{"formula": "CuRh2Te4", "sg": "Fd-3m", "xc": "r²SCAN", "bulk modulus [GPa]": 82}
{"formula": "Ba2AgGa", "sg": "P4/mmm", "xc": "r²SCAN", "states at the Fermi level per eV per atom of its element (Ba 5d)": 0.45, "states at the Fermi level per eV per atom of its element (Ag 4d)": 0.030, "states at the Fermi level per eV per atom of its element (Ga 4s)": 0.037, "states at the Fermi level per eV per atom of its element (Ga 4p)": 0.82}
{"formula": "La2Cu4AlGe3", "sg": "P-4m2", "xc": "r²SCAN", "plasma frequency [eV]": 4.46, "rms Fermi velocity [×10⁵ m/s]": 6.19, "resistivity times mean free path [×10⁻¹⁶ Ω m²]": 16.1, "lowest plasma frequency [eV]": 3.44, "highest plasma frequency [eV]": 4.90, "resistivity times mean free path along best axis [×10⁻¹⁶ Ω m²]": 13.5}
{"formula": "CaPd3S4", "sg": "Pm-3n", "xc": "r²SCAN", "absorption of a small sphere in water (400 to 700 nm) [μm²/μm³]": 15, "absorption of a small sphere in water (700 to 1350 nm) [μm²/μm³]": 3.6}
{"formula": "CuAsS", "sg": "R-3m", "xc": "r2SCAN+rVV10", "permittivity at 633 nm (ε1)": 2.0, "permittivity at 633 nm (ε2)": 3.1}
{"formula": "Ag3HfBr8", "sg": "C222", "xc": "r2SCAN+rVV10", "states at Fermi level with spin-orbit coupling [per eV per atom]": 0.41}
{"formula": "C10H12Cl2CuN4O2", "sg": "P-1", "xc": "r2SCAN+rVV10", "theoretical band gap [eV]": 1.48}
{"formula": "Y4In5", "sg": "P6_3/mcm", "xc": "r²SCAN", "electrons per atom (filled shells, Y 4d)": 2.1, "band centre from the Fermi level (filled shells, Y 4d) [eV]": -1.83, "electrons per atom (filled shells, In 5s)": 1.2, "band centre from the Fermi level (filled shells, In 5s) [eV]": -5.55, "electrons per atom (filled shells, In 5p)": 2.1, "band centre from the Fermi level (filled shells, In 5p) [eV]": -2.22}
{"formula": "WPd3Pt12", "sg": "P4/mmm", "xc": "r²SCAN", "mean Bader charge (W) [e]": 1.48, "mean Bader charge (Pd) [e]": 0.16, "mean Bader charge (Pt) [e]": -0.16}
{"formula": "Ba3In2WO9", "sg": "Immm", "xc": "r²SCAN", "theoretical least direct gap [eV]": 2.89, "theoretical band gap with spin-orbit coupling [eV]": 2.80}
{"formula": "Ca3ZnON2", "sg": "P4/mmm", "xc": "r2SCAN shifted to the HSE06 gap", "theoretical onset above band gap [eV]": 1.33, "onset of direct absorption at 10 per μm [eV]": 3.15, "direct absorption at 589 nm [per μm]": 0.00, "efficiency of an ideal solar cell 0.5 μm thick by direct absorption [%]": 3.8}
{"formula": "Mg2In3TiS8", "sg": "R-3m", "xc": "r²SCAN", "net magnetic moment [μB/atom]": 0.07}
{"formula": "Ga2Al2Sn", "sg": "P4/mbm", "case": "119Sn Mössbauer spectrum", "xc": "r²SCAN", "isomer shift against CaSnO3 or SnO2 (Sn) [mm/s]": 2.70, "quadrupole splitting (Sn) [mm/s]": 0.50, "field gradient Vzz (Sn) [×10²¹ V/m²]": -6.06, "field gradient's asymmetry (Sn)": 0.00}
{"formula": "Ca2MgPd3Sn4", "sg": "P-4m2", "xc": "r²SCAN", "theoretical band gap [eV]": 0.00}
{"formula": "Rb3PdO2", "sg": "Pnnm", "xc": "r2SCAN+rVV10", "energy above hull [meV/atom]": 55, "cohesive energy [eV/atom]": 3.10, "density [g/cm³]": 4.47}
{"formula": "ordered MgIn0.25Ga0.75", "sg": "P4/mmm", "xc": "r²SCAN", "mean Bader charge (Mg) [e]": 1.53, "mean Bader charge (In) [e]": -1.53, "mean Bader charge (Ga) [e]": -1.53}